Simulation summary

* orthorhombic Ag3Ba2NaTe9Y3 (130) (Cmcm): DFT-PBEsol E_surf 0.39 J/m²
* hexagonal InSe6Ta2W (0001) (P-6): DFT-r2SCAN E_surf 0.09 J/m²
* trigonal Ba6CsO18Ru5 (P-3m1): r2SCAN+rVV10 (remark: the magnetic order is undecided) magnetic moment 0.00 μB per atom
* triclinic AsIn3Se6 (P-1), H interstitial: the study of a defect (r2SCAN+rVV10, against HSE06's band edges) defect formation enthalpy at mid-gap EF under the growth conditions most favourable to the defect 1.07 eV
* tetragonal CoCr3N4 (P4/mmm): DFT-r2SCAN formation energy per atom -0.54 eV/atom
* Sc3Ti4WTc4Ru4 (Fm-3m): DFT-r2SCAN formation energy per atom -0.49 eV/atom
* rhombohedral Hf8PdSb4Te8 (R-3m): DFT-r2SCAN formation energy per atom -0.73 eV/atom
* tetragonal Al2GaTi (112) (I4/mmm), slab: large: BEEF-vdW, on RPBE's structures H adsorption energy (BEEF-vdW) -0.30 eV, N adsorption energy (BEEF-vdW) -1.39 eV, difference in adsorption energies ΔE_ads(H) − ΔE_ads(N) at the BEEF-vdW level 1.08 eV
* Ta3Re2 (I4/mmm): DFT-r2SCAN density ρ 18.39 g/cc, cohesive energy of the solid 8.25 eV/atom, DOS at EF 0.238 per eV per atom
* ZnCo2N2 (P-3m1): DFT-r2SCAN V/N 9.2 Å³ per atom
* cubic Bi2MgS4 (Fd-3m): r2SCAN+rVV10 formation energy per atom -0.75 eV/atom
* trigonal O4ScV2 (P31): DFT-r2SCAN calculated band gap 0.32 eV
* monoclinic Al3Ga4Ge3N13Zn3 (P21): DFT-r2SCAN V/N 11.1 Å³ per atom
* tetragonal Ga2La4O (I4/mmm): DFT-r2SCAN shear modulus of elasticity 25 GPa, elastic modulus 66 GPa
* triclinic Ga2Ge3La10Mg5O29 (P1): r2SCANh magnetic moment 0.00 μB per atom
* triclinic Al16Cu16O41Si4 (P1): r2SCAN+U+rVV10 formation energy per atom -2.43 eV/atom
* ZnBeO2 (Pmc21): DFT-r2SCAN density ρ 4.86 g/cc, energy above the lowest-energy combination of other phases 60 meV/atom
* tetragonal AuGeNi6 (P4/mmm): DFT-r2SCAN density ρ 11.05 g/cc, energy above the lowest-energy combination of other phases 83 meV/atom, cohesive energy of the solid 4.44 eV/atom, DOS at EF 0.96 per eV per atom
* orthorhombic B6Mo2SiTi2 (Cmmm): DFT-PBEsol density ρ 6.17 g/cc, energy above the lowest-energy combination of other phases 56 meV/atom, DOS at EF 0.18 per eV per atom
* orthorhombic Ba2F4TeZn (Amm2): DFT-r2SCAN formation energy per atom -3.16 eV/atom
* hexagonal AlLaMnO6Sr (P63/mmc): r2SCAN+rVV10 formation energy per atom -3.18 eV/atom
* BaYSc4Te8 (P2/m): DFT-r2SCAN surface energy γ of the lowest-energy face in its most stable termination 0.32 J/m², electron work function for the energetically most favorable surface orientation and termination 4.35 eV
* rock-salt barium telluride: r2SCAN+rVV10 formation energy per atom -2.11 eV/atom; vs measured: formation enthalpy = -1.397 eV/atom
* triclinic Ba4PdPt3Si4 (P1): DFT-r2SCAN shear modulus of elasticity 22 GPa, elastic modulus 57 GPa